crystal, system, theory, remark, result
reaction Mo((CH3)3CN)2(N(CH3)2)2* → Mo((CH3)3CN)(N(CH3)2)2* + (CH3)3CN* on Mo(110) precovered with 14.3 Al per nm², surface cell area 1.75 nm², RPBE//rev-vdW-DF2, the saddle has no imaginary mode on a rigid slab, "apparent activation barrier, referenced to the gas-phase reactant 1.80 eV; change in transition-state energy from the clean surface, with both energies relative to the gas 2.02 eV"
CH3CH2CH3* → CH3CH2CH2* + H* on Ir(100), -, RPBE//rev-vdW-DF2, -, "apparent activation barrier, referenced to the gas-phase reactant 0.82 eV"